With PBEsol on r2SCAN+rVV10 geometries, we obtain for an isolated slab with 6 metal-atom layers built from bulk ferroelectric Pca21 ZrO₂ in the (100) orientation (polar axis c, 1×2 cell, bare, doped with 2 Nd for Zr and 1 O vacancy per 51 Å² cell, dopants in the second cation layer) (remark: the same calculation in r2SCAN+rVV10 missed its lab check; the doped film is only metastable with the dopants in the middle) an E_seg, energy with the dopants at the segregated site minus that with them at the film center of -0.049 eV per Nd.
Calculations on a free-standing Hf₀.₅Zr₀.₅O₂ slab (parent phase: tetragonal P42/nmc, orientation: (101), cation layers: 6) (indexed on a 3.6 × 3.6 × 5.2 Å cell, Hf and Zr in alternate planes, bare, doped with 2 Nd for Hf and 1 O vacancy per 45 Å² cell, dopants in the outermost cation layer) with LDA on r2SCAN+rVV10 geometries (remark: the same calculation in r2SCAN+rVV10 missed its lab check; the doped film is only metastable; includes the doped film's leaving its phase with the dopants in the middle) yield an E_seg, energy with the dopants at the segregated site minus that with them at the film center of -0.672 eV per Nd.